DFT results

Crystal, System, Functional, Remark, Conduction valley offset ΔEL from the band edge (undoped host) [eV], Doping shift ΔEL − ΔEc of the CB valley at L relative to the band edge [eV]
SiGe (F-43m) with Mn replacing 3.12% of the Ge atoms (7.3×10²⁰ cm⁻³), "ordered alloy, periodic array of neutral dopants, at the undoped r2SCAN lattice, no spin-orbit coupling", TASK on r²SCAN geometries, not checked against measurements; its carriers are neither clearly free nor bound, 0.541, 0.054